PBEsol ΔSCF on r²SCAN+rVV10 geometries predicts that a surface Hf atom (bonded to 6 O, and to O of the adsorbate; 1.9 Å below the adsorbate-free surface's top heavy atom) beside reacted HCOOH (split into CHO2 (on Hf) and H (on O)) on hydroxylated monoclinic HfO$_2$(-111) slab carrying 2.3 terminal OH groups, 2.3 bridging OH groups and 2.3 H$_2$O molecules per square nanometer of surface (surface coverage 0.76 nm⁻²) (remark: its lab check passed, but had no case like this; other products may be lower; less sure for a transition metal in a compound) has a core-level Hf 4f7/2 binding-energy shift (relative to the substrate's own line) of 0.23 eV.